Calculated properties

tetragonal CoPt6In (#123), +1% equibiaxial strain in (001); DFT (PBEsol) (remark: not the ground state); density of states within about 0.2 eV of the Fermi level 1.186 states/eV per atom; spin polarisation near the Fermi level -24.90 %; largest spin moment on one atom 2.073 μB; orbital moment of the most magnetic element 0.026 μB; energy relative to the unstrained cell 2.492 meV/atom; mean in-plane stress, positive in tension 2.408 GPa